DFT results

| formula | system | theory | remark | result |
|---|---|---|---|---|
| cubic indium sesquioxide | substitutional N impurity at the O site complexed with a substitutional Al impurity at the In site, charge +2, C1 symmetry, local vibrational mode: the highest of 3 found about its light atoms, mainly a stretch of O-N | DFT (r2SCAN) | - | mode kinetic energy fraction on the defect N 0.52; fraction of the mode's kinetic energy on one O atom 1.38 Å from the defect N atom 0.47; angular deviation from ⟨111⟩ of the motion of the nitrogen atom in the defect 14 deg |
| defect complex V_O + 2 H near the heterointerface of a monoclinic HfO$_2$(001) film on amorphous SiO$_2$ | located in the monoclinic-phase HfO$_2$, 0.2 Å off interface #1 | DFT (r2SCAN) | one site in one model; the passivant doesn't stay bonded at the defect; the defect moves or rebonds away from this site; this method missed its lab check | relaxed O-H bond length, charge +4 0.969 angstrom; harmonic-approximation O-H stretch wavenumber ν̃ at q = +4 3716 1/cm; anharmonic oxygen-hydrogen stretching wavenumber, charge +4 3545 1/cm; harmonic ν̃(O–D) for defect charge +4 2705 1/cm; anharmonic ν(O-D), q = +4 2614 1/cm |